AlNiCoFe (No. 216), iridium on the cobalt site, 1 in 8
functional: vdW-DF-cx
density of electronic states g(E) within roughly 0.4 eV on either side of the Fermi level: 0.967 states/eV per atom
spin polarization ratio near the Fermi energy: -57.11 %
net μ_spin per cell: 33.38 μ_B
largest atomic spin magnetic moment: 2.759 μ_B

Al2NP(1 1 0) surface (No. 26), 6.0 Å film
functional: HLE17
electron affinity (EA): 3.89 eV

In2ScN3 (No. 164)
functional: HSE
calculated Eg: 2.24 eV

Zn2Cu2Sr3Sb4 (No. 164), gallium on the zinc site, 1 in 6
functional: r²SCAN
unit cell dimension a: 4.532 angstrom
lattice parameter c: 16.52 angstrom
mean distance between the dopant and its 4 nearest neighbours: 2.757 angstrom
atomic volume change ΔΩ/Ω0: 0.443 %

LuYCl2F4 (No. 139)
functional: PET-MAD-S 1.6 (machine-learned potential)
Hill shear modulus: 26.79 GPa
VRH Young's modulus: 70.62 GPa
highest Γ-point phonon frequency of the simulation cell: 579.5 1/cm
Poisson's ratio (Hill): 0.318

AcScO3 (Imma), Zr substituting for Ac, 1 in 8
functional: HISS
calculated widest band gap in the vicinity of the Fermi level: 4.067 eV
calculated gap between the highest occupied and lowest unoccupied levels: 2.327 eV
net μ_spin per cell: 1 μ_B

VMo3Se8 (No. 25), sulfur on the selenium site (site 2 of 4), 6.25% S
functional: BEEF-vdW
density of electronic states g(E) within roughly 0.4 eV on either side of the Fermi level: 0.357 states/eV per atom

WTaS2Se2 (No. 156)
functional: r²SCAN+D3(BJ)
unit cell dimension a: 3.310 angstrom
lattice parameter c: 12.65 angstrom